vdW-DF-C09 predicts that TaS$_2$ [R$\bar{3}$m] (-1.5% biaxial strain in the (0001) plane) has a density of states within about 0.2 eV of the Fermi level of 0.447 states/eV per atom, an energy relative to the unstrained cell of 5.404 meV/atom and a mean in-plane stress, positive in tension of -3.312 GPa.
LDA gives PdNi7 [P2/m] (+3% biaxial strain in the (001) plane) a density of states within about 0.2 eV of the Fermi level of 1.753 states/eV per atom, a spin polarisation near the Fermi level of -79.77 % and a largest spin moment on one atom of 0.667 μB.
RPBE gives PtCo$_7$Ge$_7$Si [Cm] (-2% biaxial strain in the (010) plane) (remark: doubtful) a density of states within about 0.4 eV of the Fermi level of 0.592 states/eV per atom.
HSE gives ordered Hf$_{0.5}$Zr$_{0.5}$O$_2$ [Cmmm] (+1.5% biaxial strain in the (001) plane) a calculated band gap of 5.09 eV.
MACE-MPA-0 (machine-learned potential) gives Mn2Rh2SbPb3 [Pm] a volume of 22.3 Å³/atom.
GGA-PBEsol gives ordered AlAs$_{0.5}$Sb$_{0.5}$ [P3m1] (-1% biaxial strain in the (0001) plane) (remark: without LO-TO splitting) a highest zone-center phonon of 359 cm-1.
LDA predicts that bcc Fe has a magnetic moment of 1.95 μB/atom. As measured, it has a saturation moment per atom of 2.2 μB (bulk).
PBEsol+D3(BJ) gives Cs$_6$OBr$_4$ [R$\bar{3}$c] (-2.25% biaxial strain in the (10-10) plane) a calculated band gap of 2.02 eV.
PET-OMat-S (machine-learned potential) predicts that Ge2S2SeTe [P3m1] (remark: doubtful: it includes the strain energy of another functional's geometry) has a formation energy of -0.08 eV/atom.
GGA-PBEsol predicts that Pd7Ge2Si2 [P3m1] has a volume of 15.5 Å³/atom.
LDA predicts that Hf2ZrMoO8 [Amm2] (remark: doubtful: the gap is so narrow that the bands may be inverted) has an electron effective mass of 1.08 m_e.
WC predicts that Cs5RbCl6 [P2/m] has an electron effective mass of 0.35 m_e.
GGA-PBE predicts that HfNbN$_2$ [P$\bar{6}$] (on the lattice of HfWN2) has a mean distance to the nearest neighbour of 2.108 Å and a mean distance from the Nb site to its first shell of neighbours of 2.136 Å.
GGA-PBEsol gives YScAl$_2$N$_4$ [Pmm2] (-4.5% uniaxial strain along [100]) a lattice constant a of 2.921 Å, a lattice constant b of 4.594 Å, a lattice constant c of 6.182 Å, a density of 4.881 g/cm³, a mean distance to the nearest neighbour of 2.052 Å and a shortest distance from N to its first shell of neighbours of 1.967 Å.
LDA gives ordered Ta$_{0.5}$Nb$_{0.5}$C [Pmm2] a density of states within about 0.4 eV of the Fermi level of 0.761 states/eV per atom.
GGA-PBE predicts that ordered Sn$_{0.5}$Ge$_{0.25}$Si$_{0.25}$ [R3m] has a volume of 29.3 Å³/atom.